First-principles data

4H-SiC (P6_3mc, #186), niobium substituting for silicon (Nb(Si)), 4H polytype, quasi-cubic (k) Si site, charge -1, 2 unpaired electrons, no free-carrier scattering, averaged over directions by r2SCAN + T-matrix and Boltzmann transport (remark: this method missed its lab check on dopants that give free carriers; the defect's scattering is probably a little low; leaves out scattering by the defect's spin or reorientation; rough, as it's largely extrapolated to long waves; rough, as its electronic state depends on the k-points) -> lattice thermal conductivity κ_L (300 K, 1e21 defects/cm³) 59.5 W/mK
ZnO, copper substituting for zinc (Cu(Zn)), charge +1, 2 unpaired electrons, no free-carrier scattering, 1e20 defects/cm³, averaged over directions by r2SCAN + T-matrix and Boltzmann transport (remark: this method missed its lab check on dopants that give free carriers; leaves out scattering by the defect's spin or reorientation; the change in the bonds probably reaches beyond the atoms calculated; sensitive to a small gap between the defect's levels) -> lattice thermal conductivity at room temperature with defect scattering from the mass difference only 48.1 W/mK